Calculated properties

compound & symmetry & expt. & functional & shear modulus [GPa] & Young's modulus of elasticity [GPa] & Poisson's ratio & crystal density [g/cm3] & hydrostatic bulk modulus [GPa] & universal anisotropy index A^U \\
\hline
ErTl$_3$ & Pm-3m, cubic & - & r²SCAN & 16.3 & 44.7 & 0.37 & 12.5 & 55.9 & 0.42 \\
Sc$_6$AuAl$_5$ & Cmmm, orthorhombic & - & r²SCAN & 32.9 & 87.6 & 0.33 & 4.30 & 85.7 & 16 \\
Sc$_4$CPSe$_2$ & P2/m, monoclinic & - & r²SCAN & 75.0 & 182 & 0.21 & 4.39 & 106 & 0.12 \\
GeN$_4$H$_{10}$F$_6$ & P2$_1$/c, monoclinic & GeN4H10F6 (monoclinic): density = 2.406 g/cm³ & r2SCAN+rVV10 & 17.0 & 42.8 & 0.26 & 2.59 & 28.5 & 0.62 \\
TiPd$_2$Bi & P4/mmm, tetragonal & - & r²SCAN & 27.1 & 75.6 & 0.39 & 10.6 & 111 & 2.3 \\
Sr$_2$MgBiSb & Cmc2$_1$, orthorhombic & - & r2SCAN+rVV10 & 20.4 & 50.8 & 0.25 & 5.08 & 31.8 & 0.86 \\
Ba$_2$PdZnAl$_6$ & R-3m, rhombohedral & - & r²SCAN & 34.0 & 85.5 & 0.26 & 4.30 & 58.1 & 0.74 \\
La$_4$ZnSi$_3$ & Pmm2, orthorhombic & - & r²SCAN & 37.4 & 93.3 & 0.25 & 5.53 & 61.9 & 0.40 \\